- Li₄LaCu₃F₁₂ [Im-3]: r2SCAN magnetic moment at the Cu site 0.55 Bohr magnetons, magnetic moment at the F site 0.03 Bohr magnetons
- Sc₃Co₇Al₂ [R-3m]: r2SCAN mean Bader atomic volume of scandium 10.9 Å^3, mean Bader atomic volume of cobalt 16.7 Å^3, mean Bader atomic volume of aluminum 7.9 Å^3
- TiAl3-type Pd₃In: r2SCAN unscreened Drude plasma energy 5.92 eV, minimum unscreened plasma energy over polarizations 5.59 eV, localized surface plasmon resonance quality factor −ε1/ε2 at 633 nm 0.40, solar-weighted absorptance of an optically thick sample 36 %, visible light transmittance of a 10 nm film 25 %, width of the energy range where the principal components of Re ε differ in sign 0.00 eV
- double perovskite LiLa₂ReO₆: r2SCAN shortest Re–O distance 1.94 Å, shortest Li–O distance 2.09 Å, shortest La–O distance 2.41 Å
- CuHg₂GaS₄ [I-4]: r2SCAN per-atom electron population of the occupied Cu(3d) states 9.7, band center ε_3d − E_VBM of occupied Cu states -1.51 eV, per-atom electron population of the occupied Hg(5d) states 10, band center ε_5d − E_VBM of occupied Hg states -7.03 eV, per-atom electron population of the occupied Ga(4s) states 1.0, band center ε_4s − E_VBM of occupied Ga states -8.67 eV
- TaV₂B₆ [P6/mmm]: r2SCAN rigidity modulus 238 GPa, Young's modulus E 565 GPa, Poisson's coefficient ν 0.19, density 7.75 g cm⁻³, incompressibility K 298 GPa, elastic anisotropy index Aᵁ 0.13
- MnRh₃Ga₄ [P4/mmm]: r2SCAN ρλ product along the least favorable axis 20.4 ×10⁻¹⁶ Ω m², current spin polarization 20 %
- SrCaPdAg [Amm2]: r2SCAN principal EFG component Vzz at the Ag site 8.35 ×10²¹ V/m², EFG asymmetry parameter η at the Ag site 0.04
- PdPt₁₂Sn₃ [P4/mmm]: r2SCAN heat of formation -0.28 eV per atom
- C₁₅H₇FO₂ [P-1]: r2SCAN+rVV10 shifted to the HSE06 gap threshold energy for direct absorption of 1 per micrometer 2.83 eV, calculated absorption threshold measured from the band-gap energy 0.05 eV, threshold energy for direct absorption of 10 per micrometer 3.29 eV, 589 nm absorption coefficient due to k-conserving transitions 0.00 per μm, ideal solar cell efficiency η (thickness L = 0.5 μm, direct absorption) 6.4 %
- Cs₂AuCl₅ [I4mm]: r2SCAN+rVV10 mean net atomic charge of Cs from Bader analysis 0.88 e, mean net atomic charge of Au from Bader analysis 0.79 e, mean net atomic charge of Cl from Bader analysis -0.51 e
- Hf₂Pd₂Sn [P4/mbm]: r2SCAN principal EFG component Vzz at the Hf site 21.4 ×10²¹ V/m², EFG asymmetry parameter η at the Hf site 0.67, absolute value of eQV_zz/h at the hafnium nucleus 1740 MHz, max. NQR freq. (Hf) 355 MHz, principal EFG component Vzz at the Pd site -5.85 ×10²¹ V/m², EFG asymmetry parameter η at the Pd site 0.26